Simulation summary

1. PaP2 in P4/nmm, Y-for-Pa substitution (Y(Pa)), 1 out of 8: DFT (PBEsol) (remark: doubtful) density of states within about 0.4 eV of the Fermi level 0.602 states/eV per atom
2. Sc5Co4Ga in P4/mmm, (110) surface, 4.4 Å film: hybrid DFT (HSE06) calculated band gap 0.0 eV
3. Ga5As3Sb2 in I-4m2: DFT (r2SCAN) calculated smallest direct gap 0.367 eV [measured: GaAs0.6Sb0.4 (alloy, F-43m): band gap 0.95 eV (298 K, E0 transition; flash-evaporated films and bulk samples, optical measurement)]
4. Zn8SSe7 in P1, Cd substituting for Zn (site 3 of 6), 1 in 24: DFT (r2SCAN) lattice constant a 6.910 Å, lattice constant b 7.670 Å, lattice constant c 7.667 Å, mean distance from the doped site to its 4 nearest neighbours 2.609 Å, change in volume per atom 1.025 %
5. CsAuTe in Pmma, neutral antisite Cs on the Au sublattice (Cs(Au)), 24 atoms/cell: hybrid DFT (HSE06) mean outward shift of the defect site's first shell of neighbours 0.088 Å, largest shift of a host atom 0.882 Å
6. Hf3TiS4Se4 in P-3m1, Cl-for-S substitution (Cl(S)) (site 2 of 2), 1 out of 12: r2SCAN+D3(BJ) lattice constant a 3.636 Å, lattice constant c 24.08 Å, mean distance from the doped site to its 3 nearest neighbours 2.689 Å, change in volume per atom -0.064 %
7. NbMo4 in Fmmm, (010) surface, 9.0 Å film: DFT-LDA (remark: doubtful: it includes the strain energy of another functional's geometry) surface energy 3.2 J/m²
8. BaSrScTiO6 in F-43m: hybrid DFT (HSE06) volume 13 Å³ per atom